DFT results

| Formula | Case | Theory | Remark | Result |
|---|---|---|---|---|
| B on Si's site with added H near the interface of SiO2 on Si(001) | 0.6 Å into the Si from interface 1 | TASK | one site in one model; a metastable level in HSE06; the same calculation in HSE06 missed its lab check | -1/-2 CTL with respect to the VBM of Si 0.89 eV |
| interstitial H near the interfaces of the HfO2/SiO2 stack on Si(001) | interface 4, a-SiO2 on the lower Si(001) face, 0.5 Å into the SiO2, charge +1: bonded to 1 O, charge -1: bonded to 1 Si | TASK | one site in one model; a metastable level in HSE06; its rebonding leaves an atom further out short of a bond; its depth differs with its charge; the same calculation in HSE06 missed its lab check | +1/0 CTL with respect to the VBM of Si 0.75 eV |
| silicon vacancy close to the Si(001)/HfO2 interface | Si region, 1.7 Å from its upper (001) boundary with HfO2 (interface no. 1), 4 Si in the site's first coordination shell | TASK | one site in one model; one charge is only metastable; the defect moves or rebonds away from this site; includes a wider rearrangement of the stack; not converged with the cell's size; the same calculation in HSE06 missed its lab check | 0/-1 CTL with respect to the VBM of Si 1.57 eV |
| silicon vacancy close to the Si(001)/Si4O5N2 interface | 3.4 Å into Si from interface 1, 4-fold Si-coordinated site | TASK | one site in one model; one charge is only metastable; a nearby site is lower; a lower state of another sort isn't counted; the same calculation in HSE06 missed its lab check | +2/+1 CTL with respect to the VBM of Si -0.42 eV |